Simulation summary

Compound; Theory; Remark; Result
Os(0001) on Ga2O3(010) (β-gallia structure); r2SCAN+rVV10; this method failed a lab check: a work of adhesion's change between two substrates; "work of interfacial separation per unit area 2.54 J/m²; metal–substrate work of adhesion W_a (not exceeding 2σ_metal) 2.54 J/m²; equilibrium wetting angle θ_eq 108 degrees"
2L-PtSe2; r2SCAN+rVV10; this method failed a lab check: work of separation; separation work 0.337 J/m²
In(101) [I4/mmm] on a ScRh3(111) [Pm-3m] substrate; r2SCAN+rVV10; -; "interface separation energy 2.84 J/m²; shortest nearest-neighbor distance across the interface 2.72 angstrom; Φ(film) − Φ(substrate) -0.395 eV"
I-42m Cu2CdSiTe4(001) on P4/nmm SnO(001); r2SCAN+rVV10; -; "interface separation energy 0.359 J/m²; shortest nearest-neighbor distance across the interface 2.57 angstrom; dipole-induced potential shift at the interface 0.627 eV"
YPd3(100) [Pm-3m] on a TiGa3(001) [I4/mmm] substrate; r2SCAN+rVV10; -; "interface separation energy 3.66 J/m²; shortest nearest-neighbor distance across the interface 2.47 angstrom; Φ(film) − Φ(substrate) 0.200 eV"
BaO(100) [Fm-3m] on a PrSF(001) [P4/nmm] substrate; r2SCAN+rVV10; -; "interface separation energy 0.569 J/m²; shortest nearest-neighbor distance across the interface 3.23 angstrom; dipole-induced potential shift at the interface -1.23 eV"
Pd(100) [Fm-3m] on a PbTi3O7(001) [P21/m] substrate, fit 4; r2SCAN+rVV10; this method failed a lab check: work of separation; interface separation energy 1.37 J/m²
YSb(100) [Fm-3m] on an InGaP2(100) [P-4m2] [zincblende (110)] substrate; r2SCAN+rVV10; this method failed a lab check: work of separation; interface separation energy 0.645 J/m²
Al(100) [Fm-3m] on a FeSi(100) [P213] substrate; r2SCAN+rVV10; this method failed a lab check: work of separation; interface separation energy 3.32 J/m²
Ta2C(0001)/Ag(111) interface; r2SCAN+rVV10; -; "work of interfacial separation per unit area 3.24 J/m²; metal–substrate work of adhesion W_a (not exceeding 2σ_metal) 2.48 J/m²; equilibrium wetting angle θ_eq 0 degrees; vertical distance across the interface 2.41 angstrom"
Fd-3m Si(100) on Pm-3m SrZrO3(100); r2SCAN+rVV10; -; "interface separation energy 1.30 J/m²; shortest nearest-neighbor distance across the interface 1.70 angstrom; dipole-induced potential shift at the interface 3.32 eV"
P21/c Ba3As14(010) on Pna21 MgGeN2(100); r2SCAN+rVV10; -; "interface separation energy 0.929 J/m²; shortest nearest-neighbor distance across the interface 1.85 angstrom; dipole-induced potential shift at the interface 0.498 eV"
Bi2Al4O9(010) [Pbam] on an OsSb2(110) [Pnnm] substrate; r2SCAN+rVV10; -; "interface separation energy 0.417 J/m²; shortest nearest-neighbor distance across the interface 2.02 angstrom; dipole-induced potential shift at the interface -1.01 eV"
FePd(101) [P4/mmm] on a Zr2Ni(110) [I4/mcm] substrate; r2SCAN+rVV10; -; "interface separation energy 3.97 J/m²; shortest nearest-neighbor distance across the interface 2.80 angstrom; Φ(film) − Φ(substrate) 1.35 eV"
P6422 TaSi2(0001) on R-3m PdCoO2(01-15); r2SCAN+rVV10; -; "interface separation energy 3.89 J/m²; shortest nearest-neighbor distance across the interface 1.75 angstrom; Φ(film) − Φ(substrate) 0.0359 eV"
P-4m2 AlGaAs2(112) [zincblende (110)] on P63/mmc LaSeF(10-10); r2SCAN+rVV10; -; "interface separation energy 0.655 J/m²; shortest nearest-neighbor distance across the interface 1.73 angstrom; dipole-induced potential shift at the interface 1.19 eV"